When the aqueous etch step in which acetic acid breaks the Zr-O bond of the ZrO2 model cluster Zr(OH)3-OZr(OH)3 (3 extra explicit H2O, [etchant] = 1 M, incoming ligand coordinates to the metal first) is calculated with r2SCAN-D4/SMD//B3LYP-D4 (remark: this method missed its lab check; includes the metal's uptake of water; the metal may hold too few waters; forms with a further bridge, which can be much lower, were left out), the ΔG(separated reactants → reactant complex) at 25 °C is -68.3 kJ/mol, the Gibbs free energy of the first transition state (Zr-O bond formation and H transfer) relative to the separated reactants at 25 °C is -53.9 kJ/mol, the G_rel of the 1st intermediate (intact bond, new metal-bound group other than H2O, T = 25 °C, referenced to separated reactants) is -110.4 kJ/mol, the free energy of intermediate 2, with the bond unbroken and a new non-aqua ligand on the metal centre, relative to the isolated reactants at 25 °C is -79.7 kJ/mol, the ΔG(TS3, Zr–O cleavage) vs. separated reactants at 25 °C is -67.2 kJ/mol and the ΔG of the product complex vs. separated reactants (25 °C) is -73.6 kJ/mol. When the combined attack of H3PO4 and H3O⁺ on Si(OH)3-OH with Si–O bond breaking in aqueous medium (with 3 extra water molecules treated explicitly, 1 mol L⁻¹ preassembled etchant, via an associative pathway) is calculated with LC-ωPBE-D3(BJ)/SMD//B3LYP-D4 (remark: this method missed its lab check), the ΔG(separated reactants → reactant complex) at 25 °C is 23.8 kJ/mol, the ΔG‡(TS1) vs. separated reactants (Si–O formation, 25 °C) is 50.0 kJ/mol, the Gibbs free energy of the intermediate (adduct) relative to the separated reactants at 25 °C is 34.4 kJ/mol, the ΔG‡(TS2) with respect to the separated reactants for Si–O bond scission at 25 °C is 58.3 kJ/mol and the ΔG of the product complex vs. separated reactants (25 °C) is 22.7 kJ/mol. When the aqueous cleavage of the Si-O bond of Si(CH3)(OH)2-OSiH3 (a cluster model of a low-k organosilicate) by H3PO4 (1 further explicit water, etchant at 1 mol/L, associative path) is calculated with PBE0-D3(BJ)/SMD//B3LYP-D4 (remark: this method missed its lab check), the ΔG(separated reactants → reactant complex) at 25 °C is 6.0 kJ/mol, the Gibbs free energy of the first transition state (Si-O bond formation and H transfer) relative to the separated reactants at 25 °C is 90.6 kJ/mol, the Gibbs free energy of the intermediate (adduct) relative to the separated reactants at 25 °C is 62.2 kJ/mol, the ΔG‡(TS2) with respect to the separated reactants for Si–O bond scission at 25 °C is 65.0 kJ/mol and the ΔG of the product complex vs. separated reactants (25 °C) is 10.3 kJ/mol. When the aqueous cleavage of the Si-O bond of Si(OH)F2-OSi(OH)3 (a cluster model of SiO2) by two HF (3 further explicit waters, etchant at 1 mol/L, its parts already together, associative path) is calculated with ωB97M-V/SMD//B3LYP-D4 (remark: this method missed its lab check), the ΔG(separated reactants → reactant complex) at 25 °C is 14.0 kJ/mol, the ΔG‡(TS1) vs. separated reactants (Si–F formation, 25 °C) is 33.4 kJ/mol, the free energy of intermediate 1 (adduct) at 25 °C with respect to the separated reactants is 7.8 kJ/mol, the G_rel of the 2nd TS (3 H transfers, T = 25 °C, zero at isolated reactants) is 16.9 kJ/mol, the ΔG(separated reactants → adduct Int2) at 25 °C is 9.0 kJ/mol and the Gibbs free energy of TS3 (Si–F bond formation with H transfer) relative to the separated reactants at 25 °C is 23.5 kJ/mol. We ran r2SCAN-D4/SMD//B3LYP-D4 on the cleavage of the Si–N bond of the silicon nitride cluster model Si(NH2)2(OH)-NHSiH3 by H3PO4 in aqueous solution (1 further explicit water, etchant at 1 mol/L, associative path) (remark: this method missed its lab check) and found that its ΔG(separated reactants → reactant complex) at 25 °C is -33.1 kJ/mol, its free energy of intermediate 1 (adduct) at 25 °C with respect to the separated reactants is -72.4 kJ/mol, its G_rel of the 2nd TS (2 H transfers, T = 25 °C, zero at isolated reactants) is -46.5 kJ/mol, its ΔG(separated reactants → adduct Int2) at 25 °C is -51.6 kJ/mol, its free energy of the H-transfer transition state TS3 relative to the isolated reactants at 25 °C is -39.6 kJ/mol and its ΔG(INT3, adduct) vs. separated reactants at 25 °C is -53.5 kJ/mol. When the aqueous cleavage of the Ge-O bond of Ge(GeH3)(OH)2-OGeH3 (a cluster model of germanium's native oxide) by F⁻ (3 extra explicit H2O, [etchant] = 1 M, associative pathway) is calculated with ωB97M-V/SMD//B3LYP-D4 (remark: this method missed its lab check), the ΔG(separated reactants → reactant complex) at 25 °C is 27.9 kJ/mol, the ΔG‡(TS1) vs. separated reactants (Ge–F formation, 25 °C) is 43.5 kJ/mol, the Gibbs free energy of the intermediate (adduct) relative to the separated reactants at 25 °C is 30.4 kJ/mol, the ΔG‡(TS2) with respect to the separated reactants for Ge–O bond scission at 25 °C is 76.8 kJ/mol and the ΔG of the product complex vs. separated reactants (25 °C) is 34.5 kJ/mol. When the bond-cleaving attack of HF, accompanied by HCl, on the Si–N bond of the Si3N4 cluster model Si(NH2)(OH)2-N(SiH3)2 in water (with 3 extra water molecules treated explicitly, 1 mol L⁻¹ preassembled etchant, via an associative pathway) is calculated with PBE0-D3(BJ)/SMD//B3LYP-D4 (remark: this method missed its lab check), the ΔG(separated reactants → reactant complex) at 25 °C is -31.4 kJ/mol, the ΔG‡(TS1) vs. separated reactants (Si–F formation, 25 °C) is -5.0 kJ/mol, the free energy of intermediate 1 (adduct) at 25 °C with respect to the separated reactants is -36.5 kJ/mol, the G(TS2) − G(separated reactants) for H transfer at 25 °C is -16.5 kJ/mol, the ΔG(separated reactants → adduct Int2) at 25 °C is -45.1 kJ/mol and the ΔG(TS3, Si–N cleavage) vs. separated reactants at 25 °C is -34.7 kJ/mol. We ran ωB97M-V/SMD//B3LYP-D4 on the reaction of water with Si(SiH3)3-F (a cluster model for silicon previously etched with a halogen) that breaks the Si-F bond in aqueous solution (1 further explicit water, in pure water, direct path with no adduct) (remark: this method missed its lab check) and found that its ΔG(separated reactants → reactant complex) at 25 °C is 15.1 kJ/mol, its Gibbs free energy of the transition state (Si–O formation, Si–F cleavage, 2 H transfers) relative to the separated reactants at 25 °C is 98.9 kJ/mol and its ΔG of the product complex vs. separated reactants (25 °C) is 33.2 kJ/mol. We ran DLPNO-CCSD(T)/CBS//B3LYP-D4 plus ωB97M-V/SMD solvation on the aqueous cleavage of the Si-N bond of Si(NH2)F2-NHSiH3 (a cluster model of silicon nitride) by HF with HCl (3 further explicit waters, etchant at 1 mol/L, its parts already together, associative path) (remark: this method missed its lab check) and found that its ΔG(separated reactants → reactant complex) at 25 °C is 7.0 kJ/mol, its ΔG‡(TS1) vs. separated reactants (Si–F formation, 25 °C) is 11.2 kJ/mol, its free energy of intermediate 1 (adduct) at 25 °C with respect to the separated reactants is -48.6 kJ/mol, its G_rel of the 2nd TS (2 H transfers, T = 25 °C, zero at isolated reactants) is -37.7 kJ/mol, its ΔG(separated reactants → adduct Int2) at 25 °C is -54.4 kJ/mol and its ΔG(INT3, adduct) vs. separated reactants at 25 °C is -115.8 kJ/mol. When OH⁻ attack on Si(OH)3-F in water leading to Si–F cleavage (2 extra explicit H2O, [etchant] = 1 M, associative pathway) is calculated with LC-ωPBE-D3(BJ)/SMD//B3LYP-D4 (remark: this method missed its lab check), the ΔG(separated reactants → reactant complex) at 25 °C is -30.5 kJ/mol, the Gibbs free energy of the first transition state (Si-O bond formation and H transfer) relative to the separated reactants at 25 °C is 21.4 kJ/mol, the Gibbs free energy of the intermediate (adduct) relative to the separated reactants at 25 °C is -29.8 kJ/mol, the ΔG‡(TS2) with respect to the separated reactants for Si–F bond scission at 25 °C is -23.9 kJ/mol and the ΔG of the product complex vs. separated reactants (25 °C) is -48.1 kJ/mol. When the aqueous oxidation of the Si-H bond of SiH2(CH3)-H (a cluster model of hydrogen-rich SiC or SiCO) by H2O2 (+3 explicit H2O, 1 M etchant, 1-step oxidation) is calculated with PBE0-D3(BJ)/SMD//B3LYP-D4 (remark: this method missed its lab check), the ΔG(separated reactants → reactant complex) at 25 °C is 26.5 kJ/mol, the ΔG_TS vs. isolated reactants (Si–O + H–O formation, Si–H + O–O scission, T = 25 °C) is 132.9 kJ/mol and the ΔG of the product complex vs. separated reactants (25 °C) is -403.3 kJ/mol. We ran PBE0-D3(BJ)/SMD//B3LYP-D4 on the aqueous cleavage of the Si-O bond of Si(CH=CH2)(CH3)2-OSiH3 (a cluster model of a silylated oxide or low-k film) by H3PO4 (3 further explicit waters, etchant at 1 mol/L, direct path with no adduct) (remark: this method missed its lab check) and found that its ΔG(separated reactants → reactant complex) at 25 °C is 21.9 kJ/mol, its Gibbs energy at 25 °C of the activated complex (forming Si···O, breaking Si···O, transfer of 3 H) minus that of the isolated reactants is 96.9 kJ/mol and its ΔG of the product complex vs. separated reactants (25 °C) is 10.0 kJ/mol. We ran ωB97M-V/C-PCM//B3LYP-D4 on the cleavage of the Si–N bond of the silicon nitride cluster model Si(NH2)2(OH)-NHSiH3 by HF in aqueous solution (2 extra explicit H2O, [etchant] = 1 M, associative pathway) (remark: this method missed its lab check) and found that its ΔG(separated reactants → reactant complex) at 25 °C is 4.3 kJ/mol, its ΔG‡(TS1) vs. separated reactants (Si–O formation, 25 °C) is 22.8 kJ/mol, its free energy of intermediate 1 (adduct) at 25 °C with respect to the separated reactants is 9.5 kJ/mol, its ΔG(separated reactants → adduct Int2) at 25 °C is -4.4 kJ/mol, its ΔG(INT3, adduct) vs. separated reactants at 25 °C is -26.7 kJ/mol and its G(TS4) − G(separated reactants) for Si–F bond formation at 25 °C is 9.3 kJ/mol. We ran ωB97M-V/C-PCM//B3LYP-D4 on the wet-etch step in which aqueous HF2⁻ and NH4⁺ together break the Si-N bond of the SiCN model Si(CH3)3-NHSiH3 (3 extra explicit H2O, [preassociated etchant] = 1 M, direct route, no adduct) (remark: this method missed its lab check) and found that its ΔG(separated reactants → reactant complex) at 25 °C is 48.4 kJ/mol, its Gibbs energy at 25 °C of the activated complex (forming Si···F, breaking Si···N) minus that of the isolated reactants is 82.3 kJ/mol and its ΔG of the product complex vs. separated reactants (25 °C) is 4.0 kJ/mol. We ran PBE0-D3(BJ)/SMD//B3LYP-D4 on breaking of the Si–O bond in the SiO2 model compound Si(OSiH3)3-OSiH3 by HF combined with HCl under aqueous conditions (with 3 extra water molecules treated explicitly, 1 mol L⁻¹ preassembled etchant, via an associative pathway) (remark: this method missed its lab check) and found that its ΔG(separated reactants → reactant complex) at 25 °C is 36.0 kJ/mol, its G_rel of the 1st TS (Si–F formation with 2-fold H transfer, 25 °C, separated reactants as reference) is 77.6 kJ/mol, its free energy of intermediate 1 (adduct) at 25 °C with respect to the separated reactants is 76.1 kJ/mol, its ΔG(separated reactants → adduct Int2) at 25 °C is 60.2 kJ/mol, its ΔG(TS3, Si–O cleavage) vs. separated reactants at 25 °C is 61.6 kJ/mol and its ΔG of the product complex vs. separated reactants (25 °C) is 33.4 kJ/mol. When aqueous Zr–N bond cleavage by H2O in ZrF3-NH2 (oxidized Zr nitride surface cluster) (model with 3 extra explicit waters, bond hydrolysis in pure water) is calculated with ωB97M-V/C-PCM//B3LYP-D4 (remark: this method missed its lab check; includes the metal's uptake of water; the metal may hold too few waters), the ΔG(separated reactants → reactant complex) at 25 °C is -176.9 kJ/mol, the ΔG_TS relative to the free reactants for Zr–N bond scission at 25 °C is -127.5 kJ/mol and the ΔG of the product complex vs. separated reactants (25 °C) is -177.1 kJ/mol. We ran ωB97M-V/C-PCM//B3LYP-D4 on the aqueous cleavage of the Si-N bond of Si(NH2)(OH)2-N(SiH3)2 (a cluster model of silicon nitride) by the HO2⁻ anion with its O-O bond intact (3 extra explicit H2O, [etchant] = 1 M, associative pathway) (remark: this method missed its lab check) and found that its ΔG(separated reactants → reactant complex) at 25 °C is -14.7 kJ/mol, its ΔG‡(TS1) vs. separated reactants (Si–O formation, 25 °C) is 37.1 kJ/mol, its free energy of intermediate 1 (adduct) at 25 °C with respect to the separated reactants is 15.9 kJ/mol, its G(TS2) − G(separated reactants) for H transfer at 25 °C is 33.7 kJ/mol, its ΔG(separated reactants → adduct Int2) at 25 °C is 10.7 kJ/mol and its Gibbs free energy of TS3 (Si-O bond formation) relative to the separated reactants at 25 °C is 41.1 kJ/mol. When the aqueous cleavage of the Si-O bond of SiH2(SiH3)-OH (a cluster model of silicon) by OH⁻ (3 extra explicit H2O, [etchant] = 1 M, associative pathway) is calculated with DLPNO-CCSD(T)/CBS//B3LYP-D4 plus ωB97M-V/SMD solvation (remark: this method missed its lab check), the ΔG(separated reactants → reactant complex) at 25 °C is -12.0 kJ/mol, the ΔG‡(TS1) vs. separated reactants (Si–O formation, 25 °C) is 46.9 kJ/mol, the Gibbs free energy of the intermediate (adduct) relative to the separated reactants at 25 °C is 17.3 kJ/mol, the ΔG‡(TS2) with respect to the separated reactants for Si–O bond scission at 25 °C is 40.7 kJ/mol and the ΔG of the product complex vs. separated reactants (25 °C) is -16.5 kJ/mol. We ran ωB97M-V/C-PCM//B3LYP-D4 on the reaction of Si(SiH3)2F-SiH3 (a silicon cluster model) with H3O⁺ in water that hydrolyzes the Si–Si bond (3 extra explicit H2O, [etchant] = 1 M, associative pathway) (remark: this method missed its lab check; probably too high, as the hydronium must stay beside the bond) and found that its ΔG(separated reactants → reactant complex) at 25 °C is 44.7 kJ/mol, its Gibbs free energy change from the separate reactants to transition state 2 (Si–Si bond rupture with 2 H transfers) at 25 °C is 198.3 kJ/mol and its ΔG of the product complex vs. separated reactants (25 °C) is -36.9 kJ/mol. We ran LC-ωPBE-D3(BJ)/SMD//B3LYP-D4 on hydrolytic cleavage of the silicon–oxygen bond of the SiO2 model compound SiF3-OSiH3 by H2O in an aqueous medium (model with 2 extra explicit waters, reacting associatively in pure water) (remark: this method missed its lab check) and found that its ΔG(separated reactants → reactant complex) at 25 °C is 24.0 kJ/mol, its free energy of intermediate 1 (adduct) at 25 °C with respect to the separated reactants is 6.6 kJ/mol, its G(TS2) − G(separated reactants) for H transfer at 25 °C is 28.9 kJ/mol, its ΔG(separated reactants → adduct Int2) at 25 °C is 14.9 kJ/mol, its free energy of the H-transfer transition state TS3 relative to the isolated reactants at 25 °C is 25.9 kJ/mol and its ΔG(INT3, adduct) vs. separated reactants at 25 °C is 26.9 kJ/mol. We ran ωB97M-V/SMD//B3LYP-D4 on the wet-etch step in which aqueous H2PO4⁻ breaks the Zr-O bond of the ZrO2 cluster model Zr(OH)3-OZr(OH)3 (3 extra explicit H2O, [etchant] = 1 M, incoming ligand coordinates to the metal first) (remark: this method missed its lab check; includes the metal's uptake of water; the metal may hold too few waters; forms with a further bridge, which can be much lower, were left out) and found that its ΔG(separated reactants → reactant complex) at 25 °C is -75.7 kJ/mol, its Gibbs free energy of the first transition state (Zr-O bond formation and H transfer) relative to the separated reactants at 25 °C is -68.0 kJ/mol, its free energy of intermediate 2, with the bond unbroken and a new non-aqua ligand on the metal centre, relative to the isolated reactants at 25 °C is -86.5 kJ/mol, its ΔG(TS3, Zr–O cleavage) vs. separated reactants at 25 °C is -68.6 kJ/mol and its ΔG of the product complex vs. separated reactants (25 °C) is -101.6 kJ/mol. We ran ωB97M-V/C-PCM//B3LYP-D4 on the aqueous cleavage of the In-O bond of In(OH)2(H2O)-OGa(OH)2(H2O) (a cluster model of an oxide of In, Ga, Zn or Sn, such as IGZO or ITO) by F⁻ (3 extra explicit H2O, [etchant] = 1 M, incoming ligand coordinates to the metal first) (remark: this method missed its lab check; includes the metal's uptake of water; the metal may hold too few waters; forms with a further bridge, which can be much lower, were left out) and found that its ΔG(separated reactants → reactant complex) at 25 °C is -65.9 kJ/mol, its ΔG‡(TS1) vs. separated reactants (In–F formation, 25 °C) is -32.4 kJ/mol and its ΔG of the product complex vs. separated reactants (25 °C) is -58.2 kJ/mol. We ran ωB97M-V/C-PCM//B3LYP-D4 on the reaction Si(OH)3-OH + F⁻ (Si–O cleavage, aq) (4 extra explicit H2O, [etchant] = 1 M, associative pathway) (remark: this method missed its lab check) and found that its ΔG(separated reactants → reactant complex) at 25 °C is -1.5 kJ/mol, its ΔG‡(TS1) vs. separated reactants (Si–F formation, 25 °C) is 33.2 kJ/mol, its Gibbs free energy of the intermediate (adduct) relative to the separated reactants at 25 °C is 21.4 kJ/mol, its ΔG(separated reactants → TS2) for Si–O bond cleavage with transfer of hydrogen at 25 °C is 61.7 kJ/mol and its ΔG of the product complex vs. separated reactants (25 °C) is 17.1 kJ/mol. We ran ωB97M-V/C-PCM//B3LYP-D4 on the aqueous cleavage of the Ge-Ge bond of Ge(GeH3)(OH)2-GeH3 (a cluster model of germanium) by HF (1 further explicit water, etchant at 1 mol/L, direct path with no adduct) (remark: this method missed its lab check) and found that its ΔG(separated reactants → reactant complex) at 25 °C is 18.3 kJ/mol, its relative Gibbs free energy of transition state 1 at 25 °C (Ge–F bond making, Ge–Ge bond breaking and H transfer, separated reactants = 0) is 192.3 kJ/mol, its G_rel of the intermediate after bond scission and attachment of a new group to the center (25 °C, reference: separated reactants) is 160.3 kJ/mol, its G(TS2) − G(separated reactants) for H transfer at 25 °C is 161.0 kJ/mol and its ΔG of the product complex vs. separated reactants (25 °C) is -7.2 kJ/mol. When In–N bond cleavage in In(OH)2(H2O)-NH2 (a cluster model of InN) by HBr in aqueous solution (3 additional explicit water molecules, 1 M preassociated etchant, incoming ligand binds to the metal first) is calculated with r2SCAN-D4/SMD//B3LYP-D4 (remark: this method missed its lab check; includes the metal's uptake of water; the metal may hold too few waters), the ΔG(separated reactants → reactant complex) at 25 °C is -65.3 kJ/mol, the free energy at 25 °C of the intermediate with the bond unbroken and a new non-aqua ligand on the metal centre, relative to the isolated reactants is -81.2 kJ/mol and the ΔG of the product complex vs. separated reactants (25 °C) is -63.8 kJ/mol. We ran LC-ωPBE-D3(BJ)/SMD//B3LYP-D4 on the aqueous cleavage of the Si-Si bond of Si(SiH3)(OH)2-SiH3 (a cluster model of silicon) by F⁻ (1 further explicit water, etchant at 1 mol/L, associative path) (remark: this method missed its lab check; with so few waters the separated reactants lie too high, so the etchant seems too reactive) and found that its ΔG(separated reactants → reactant complex) at 25 °C is -9.9 kJ/mol, its ΔG‡(TS1) vs. separated reactants (Si–F formation, 25 °C) is 13.2 kJ/mol, its free energy of intermediate 1 (adduct) at 25 °C with respect to the separated reactants is -2.6 kJ/mol, its ΔG(separated reactants → TS2) for Si–Si bond cleavage at 25 °C is 17.1 kJ/mol, its ΔG(IM2) relative to isolated reactants (bond cleaved, new group on central atom, T = 25 °C) is 8.6 kJ/mol and its free energy of the H-transfer transition state TS3 relative to the isolated reactants at 25 °C is 11.6 kJ/mol. When Hf–O bond cleavage in Hf(OH)3-OHf(OH)3 (a cluster model of HfO2) by H3PO4 in aqueous solution (1 further explicit water, 1 mol/L etchant, metal-first pathway (the new group binds the metal first)) is calculated with ωB97M-V/C-PCM//B3LYP-D4 (remark: this method missed its lab check; includes the metal's uptake of water; the metal may hold too few waters; forms with a further bridge, which can be much lower, were left out), the ΔG(separated reactants → reactant complex) at 25 °C is -52.5 kJ/mol, the G_rel of the 1st intermediate (intact bond, new metal-bound group other than H2O, T = 25 °C, referenced to separated reactants) is -114.3 kJ/mol, the G(TS2) − G(separated reactants) for H transfer at 25 °C is -79.2 kJ/mol, the free energy of intermediate 2, with the bond unbroken and a new non-aqua ligand on the metal centre, relative to the isolated reactants at 25 °C is -108.8 kJ/mol, the Gibbs free energy of TS3 (Hf-O bond formation) relative to the separated reactants at 25 °C is -88.7 kJ/mol and the G_rel of intermediate 3 (bond intact, new non-H2O ligand on metal, zero at separated reactants, 25 °C) is -120.9 kJ/mol. We ran LC-ωPBE-D3(BJ)/SMD//B3LYP-D4 on the aqueous cleavage of the Si-O bond of Si(OH)3-OSi(OH)2F (a cluster model of SiO2) by water (helped by H3PO4) (3 further explicit waters, etchant at 1 mol/L, associative path) (remark: this method missed its lab check) and found that its ΔG(separated reactants → reactant complex) at 25 °C is 4.0 kJ/mol, its ΔG‡(TS1) vs. separated reactants (Si–O formation, 25 °C) is 60.3 kJ/mol, its Gibbs free energy of the intermediate (adduct) relative to the separated reactants at 25 °C is 55.5 kJ/mol, its ΔG(separated reactants → TS2) for Si–O bond cleavage with 2 transfers of H at 25 °C is 64.9 kJ/mol and its ΔG of the product complex vs. separated reactants (25 °C) is 25.4 kJ/mol. When the aqueous cleavage of the Si-O bond of Si(C(CH3)3)(OH)2-OSiH3 (a cluster model of a low-k film or a silane's monolayer) by water (model with 3 extra explicit waters, reacting associatively in pure water) is calculated with LC-ωPBE-D3(BJ)/SMD//B3LYP-D4 (remark: this method missed its lab check), the ΔG(separated reactants → reactant complex) at 25 °C is 11.1 kJ/mol, the Gibbs free energy of the intermediate (adduct) relative to the separated reactants at 25 °C is 121.0 kJ/mol and the ΔG of the product complex vs. separated reactants (25 °C) is 28.4 kJ/mol. When In–O bond cleavage in InF2(H2O)-OIn(OH)2(H2O) (a cluster model of In2O3) by H3PO4 in aqueous solution (3 extra explicit H2O, [etchant] = 1 M, incoming ligand coordinates to the metal first) is calculated with ωB97M-V/SMD//B3LYP-D4 (remark: this method missed its lab check; includes the metal's uptake of water; the metal may hold too few waters; forms with a further bridge, which can be much lower, were left out), the ΔG(separated reactants → reactant complex) at 25 °C is -107.4 kJ/mol, the ΔG‡(TS1) vs. separated reactants (In–O formation, 25 °C) is -90.7 kJ/mol, the free energy at 25 °C of the intermediate with the bond unbroken and a new non-aqua ligand on the metal centre, relative to the isolated reactants is -127.4 kJ/mol, the ΔG(separated reactants → TS2) for In–O bond cleavage with transfer of hydrogen at 25 °C is -94.5 kJ/mol and the ΔG of the product complex vs. separated reactants (25 °C) is -99.4 kJ/mol. When the aqueous cleavage of the B-O bond of BF2-OSi(OH)3 (a cluster model of borosilicate glass) by HO2⁻ (keeping its O-O bond) (3 extra explicit H2O, [etchant] = 1 M, associative pathway) is calculated with LC-ωPBE-D3(BJ)/SMD//B3LYP-D4 (remark: this method missed its lab check), the ΔG(separated reactants → reactant complex) at 25 °C is -24.3 kJ/mol, the free energy of intermediate 1 (adduct) at 25 °C with respect to the separated reactants is -113.8 kJ/mol, the ΔG(separated reactants → adduct Int2) at 25 °C is -46.5 kJ/mol and the ΔG of the product complex vs. separated reactants (25 °C) is -101.8 kJ/mol. We ran ωB97M-V/SMD//B3LYP-D4 on the cleavage of the Zr-O bond in Zr(OSiH3)2(OH)-OSiH3 (a model cluster for Zr silicate) by aqueous HCl (3 additional explicit water molecules, 1 M preassociated etchant, incoming ligand binds to the metal first) (remark: this method missed its lab check; includes the metal's uptake of water; the metal may hold too few waters; forms with a further bridge, which can be much lower, were left out) and found that its ΔG(separated reactants → reactant complex) at 25 °C is -72.0 kJ/mol, its ΔG‡(TS1) vs. separated reactants (Zr–Cl formation, 25 °C) is -35.9 kJ/mol, its G_rel of the 1st intermediate (intact bond, new metal-bound group other than H2O, T = 25 °C, referenced to separated reactants) is -71.5 kJ/mol, its G_rel of the 2nd TS (3 H transfers, T = 25 °C, zero at isolated reactants) is -20.6 kJ/mol, its free energy of intermediate 2, with the bond unbroken and a new non-aqua ligand on the metal centre, relative to the isolated reactants at 25 °C is -39.9 kJ/mol and its ΔG(TS3, Zr–O cleavage) vs. separated reactants at 25 °C is -19.4 kJ/mol.